First-principles data

| Formula | Case | Method | Remark | ω_harm (intensity-weighted mean) [cm^-1] |
|---|---|---|---|---|
| α-cristobalite SiO2(101) surface with 4.9 single silanol groups per nm² | band of the Si-O stretch of OH bonded to Si (mixed with the bend of OH bonded to Si; motion of the slab's own bonds; 9 modes per cell) at the reacting site before the step O-H* + Hf(OiPr)4 → O-Hf(OiPr)3* + iPrOH, 1.6 nm² cell | DFT (PBEsol) | such values missed their lab check in r2SCAN+rVV10 | 911 |